According to DFT-PBEsol, substitutional Sn on the Pt site (SnPt) in PtSbTe (space group #198) (1 out of 8) has a density of states within about 0.4 eV of the Fermi energy of 0.432 states/eV per atom.
According to DFT-PBEsol, As substituting for Sn in Mg6GaSn (space group P4/mmm) (1 in 8) has an energy of substitution of -0.15 eV.
According to r²SCAN+D3(BJ), substitutional Zr on the In site (ZrIn) (site 2 of 3) in silver copper indium telluride (Ag₃CuIn₄Te₈) (space group #81) (1 out of 8) has a net spin magnetisation per cell of 1 μB and a largest atomic spin magnetic moment of 0.571 μB.
According to HISS, the (100) face of intermetallic Ag₇Cu₂ (space group #2) (14.4-Å-thick slab) (remark: doubtful: it includes the strain energy of another functional's geometry) has an E_surf of 1.04 J/m².